Calculated properties

r²SCAN run on zinc lead sulfide (Zn2PbS3) (P-3m1, No. 164) finished: formation energy from the elements = -0.6 eV per atom
GGA-PBEsol run on tantalum molybdenum silicide (TaMoSi) (Pnma, No. 62) finished: formation energy from the elements = -0.5 eV per atom
optB88-vdW run on AlAsIn2P2 (I4/mmm, No. 139) (remark: doubtful: it includes the strain energy of another functional's geometry) finished: formation energy from the elements = -0.1 eV per atom
SevenNet-l3i5 (machine-learned potential) run on silver nickel platinum selenide (Ag4NiPtSe4) (Cm, No. 8) finished: formation energy from the elements = -0.1 eV per atom
LDA run on Al3O14SbSi2Sr3 (P321, No. 150) (remark: doubtful: it includes the strain energy of another functional's geometry) finished: formation energy from the elements = -3.2 eV per atom
MS2 run on B3N4Sc (Amm2, No. 38) (remark: doubtful: it includes the strain energy of another functional's geometry) finished: formation energy from the elements = -0.8 eV per atom
r²SCAN run on Bi3SbS3 (P21/m) finished: formation energy from the elements = -0.2 eV per atom
GGA-PBEsol run on BiGd4N4Sb (P4/mmm, No. 123) finished: formation energy from the elements = -0.9 eV per atom
SevenNet-0 (machine-learned potential) run on calcium cadmium oxide (Ca3CdO4) (R-3m, No. 166) finished: formation energy from the elements = -2.5 eV per atom
LAK run on VFe3 intermetallic (Pm-3n, No. 223) (remark: doubtful) finished: formation energy from the elements = 0.0 eV per atom
MACE-MPA-0 (machine-learned potential) run on Pt2NiCuAl6 intermetallic (P3m1, No. 156) finished: formation energy from the elements = -0.7 eV per atom
PET-OMat-S (machine-learned potential) run on Mg3NiAu2 intermetallic (P4/mmm, No. 123) finished: formation energy from the elements = -0.4 eV per atom
LDA run on lead niobium iridium oxide (Pb2NbIrO6) (Fm-3m, No. 225) finished: formation energy from the elements = -1.9 eV per atom
PET-OMat-S (machine-learned potential) run on Mo7Ni intermetallic (Im-3m, No. 229) finished: formation energy from the elements = 0.1 eV per atom
optB88-vdW run on BGa4P5 (R3m, No. 160) (remark: doubtful: it includes the strain energy of another functional's geometry) finished: formation energy from the elements = -0.3 eV per atom
LAK run on Rh4BiP3S4 (P1), P1 order with 42% unlike pairs (remark: doubtful: it includes the strain energy of another functional's geometry) finished: formation energy from the elements = -0.6 eV per atom
r²SCAN run on Ni6CuGe (P-6m2) (remark: doubtful: it includes the strain energy of another functional's geometry) finished: formation energy from the elements = -0.1 eV per atom
MACE-MPA-0 (machine-learned potential) run on La3Te2S2 (C2/m) finished: formation energy from the elements = -1.9 eV per atom
GGA-PBEsol run on Lu4FeCd3 intermetallic (P4/mmm, No. 123) finished: formation energy from the elements = -0.2 eV per atom
GGA-PBEsol run on Sc4Ag2NiAl intermetallic (R-3m, No. 166) finished: formation energy from the elements = -0.4 eV per atom
MS1 run on CrRh6Sn (P4/mmm) finished: formation energy from the elements = -0.2 eV per atom
MACE-MPA-0 (machine-learned potential) run on tetragonal Ba2Cu3O6Y finished: formation energy from the elements = -2.0 eV per atom
PET-OMat-S (machine-learned potential) run on Fe5PtZnNi3 intermetallic (P4mm, No. 99) finished: formation energy from the elements = -0.1 eV per atom
MS-B86bl run on B3N2P2Sb (P3m1, No. 156) (remark: doubtful: it includes the strain energy of another functional's geometry) finished: formation energy from the elements = 0.0 eV per atom